Simulation summary

formula & symmetry & method & mean interband ε2 from 800 to 2500 nm \\
\hline
EuPdCuP2 & I-4m2, no. 119 & r²SCAN & 21 \\